First-principles data

formula & case & method & remark & result \\
\hline
low-density amorphous InGaZnO₄ (5.53 g/cm³) & Ga atom (bonded to 4 O; 3.49 Å from the defect) at an O vacancy holding one H (charge +1; as H on metal; the missing O was bonded to 1 Ga and 2 Zn; nearest metals Zn at 2.1 Å, Ga at 2.2 Å, Zn at 2.5 Å, Zn at 3.3 Å and Ga at 3.8 Å) & HSE06 on r²SCAN geometries & such values missed their lab check; a learned potential made the glass; includes a lasting rearrangement of the glass & NQCC C_Q for Ga-71 8.8 MHz \\
amorphous Ga2O3 & Ga atom (bonded to 5 O; 3.34 Å from the defect) at interstitial H (charge -1; as a hydroxyl; nearest metals Ga at 2.4 Å, Ga at 2.4 Å, Ga at 2.8 Å, Ga at 3.0 Å and Ga at 3.3 Å) & r²SCAN & such values missed their lab check; a learned potential made the glass; metals trap two of the electrons, and in HSE06 such forms are almost never as stable as charge +1; includes a lasting rearrangement of the glass & NQCC C_Q for Ga-71 -24.3 MHz; η (EFG) 0.74 \\
a-InGaZnO (In:Ga:Zn = 1:2:1) & Ga atom (bonded to 4 O; to 5 O without the defect; 2.31 Å from the defect) at an O vacancy holding one H (charge -1; as H on metal; the missing O was bonded to 3 Ga; nearest metals Ga at 1.4 Å, Zn at 2.0 Å, Ga at 2.3 Å, Zn at 3.0 Å and Ga at 3.2 Å) & r²SCAN & such values missed their lab check; a learned potential made the glass; metals trap two of the electrons, and in HSE06 such forms are almost never as stable as charge +1 & NQCC C_Q for Ga-71 -27.7 MHz; η (EFG) 0.29 \\
amorphous Ga-Zn oxide (Ga:Zn = 1:1) & Ga atom (bonded to 4 O at 1.80 to 1.92 Å), defect-free, quenched sample 2 & HSE06 on r²SCAN geometries & such values missed their lab check; a learned potential made the glass & NQCC C_Q for Ga-71 -13.2 MHz \\
a-InGaZnO (In:Ga:Zn = 1:3:2) & Ga atom (bonded to 4 O at 1.81 to 1.89 Å) (the higher in coupling of 2 such), melt-quench model no. 7, without defects & LAK on r²SCAN geometries & such values missed their lab check; a learned potential made the glass; the sign means little, as η is near 1 & NQCC C_Q for Ga-71 14.2 MHz \\
a-InGaZnO (In:Ga:Zn = 3:1:1) & Ga atom (bonded to 4 O; 3.16 Å from the defect) at interstitial H (charge +1; as a hydroxyl; nearest metals In at 2.6 Å, Zn at 2.7 Å, In at 2.7 Å, Ga at 2.7 Å and In at 2.8 Å) & LAK on r²SCAN geometries & such values missed their lab check; a learned potential made the glass & NQCC C_Q for Ga-71 17.9 MHz \\
a-InGaZnO (In:Ga:Zn = 4:2:3) & Ga atom (bonded to 4 O; 3.94 Å from the defect) at interstitial H (charge +1; as a hydroxyl; nearest metals Ga at 2.5 Å, In at 2.5 Å, In at 2.6 Å, Ga at 2.7 Å and In at 2.8 Å) & r²SCAN & such values missed their lab check; a learned potential made the glass & NQCC C_Q for Ga-71 14.4 MHz; η (EFG) 0.62 \\
amorphous In-Ga mixed oxide with a molar In-to-Ga ratio of 1:2 & Ga atom (bonded to 4 O; 3.75 Å from the defect) at interstitial H (charge -1; as a hydroxyl; nearest metals In at 2.4 Å, In at 2.7 Å, In at 2.7 Å, In at 2.8 Å and In at 3.0 Å) & HSE06 on r²SCAN geometries & such values missed their lab check; a learned potential made the glass; it may ionize in a larger cell; metals trap two of the electrons, and in HSE06 such forms are almost never as stable as charge +1; includes a lasting rearrangement of the glass & NQCC C_Q for Ga-71 15.2 MHz \\
amorphous In-Ga mixed oxide with a molar In-to-Ga ratio of 1:1 & Ga atom (with a share of the trapped electrons; neighbours O at 1.87, 1.87 and 1.96 Å; nearest metal Ga at 2.50 Å; 1.51 Å from the defect) at an O vacancy (charge 0; the missing O was bonded to 3 Ga; nearest metals Ga at 1.5 Å, Ga at 1.7 Å, Ga at 2.5 Å, In at 3.0 Å and Ga at 3.3 Å) & LAK on r²SCAN geometries & such values missed their lab check; a learned potential made the glass; the sign means little, as η is near 1 & NQCC C_Q for Ga-71 -20.7 MHz; η (EFG) 0.83 \\
amorphous In-Ga-Zn oxide (In:Ga:Zn = 1:4:1) & Ga atom (bonded to 4 O at 1.80 to 1.88 Å), defect-free, quenched sample 1 & r²SCAN & such values missed their lab check; a learned potential made the glass & NQCC C_Q for Ga-71 -17.6 MHz; η (EFG) 0.58 \\
amorphous Ga-Zn oxide (Ga:Zn = 1:2) & Ga atom (bonded to 4 O; 3.69 Å from the defect) at an O vacancy holding one H (charge -1; as H on metal; the missing O was bonded to 2 Ga and 1 Zn; nearest metals Ga at 1.6 Å, Ga at 1.7 Å, Zn at 2.1 Å, Zn at 2.6 Å and Zn at 3.5 Å) & r²SCAN & such values missed their lab check; a learned potential made the glass; metals trap two of the electrons, and in HSE06 such forms are almost never as stable as charge +1 & NQCC C_Q for Ga-71 20.1 MHz; η (EFG) 0.27 \\
amorphous Ga-Zn mixed oxide with a molar Ga-to-Zn ratio of 2:1 & Ga atom (bonded to 4 O at 1.83 to 1.87 Å), melt-quench model no. 2, without defects & r²SCAN with semicore states & such values missed their lab check; a learned potential made the glass & NQCC C_Q for Ga-71 17.6 MHz \\